Simulation summary

La2Ag2SiSn [P3m1] by GGA-PBEsol (remark: without LO-TO splitting) => highest-frequency Γ mode without LO–TO splitting 235 cm⁻¹
tetragonal Cu3Al3SiSe8 [P-4] by PET-OMAD-S (machine-learned potential) (remark: without LO-TO splitting) => highest-frequency Γ mode without LO–TO splitting 418 cm⁻¹
hexagonal Zr2S [P63/mmc], ε = +1.5% along [0001], all other strain components zero by r²SCAN (remark: without LO-TO splitting) => highest-frequency Γ mode without LO–TO splitting 305 cm⁻¹
Mn2Ni3Ag [P4/mmm] by PET-OMat-S (machine-learned potential) (remark: without LO-TO splitting) => highest-frequency Γ mode without LO–TO splitting 251 cm⁻¹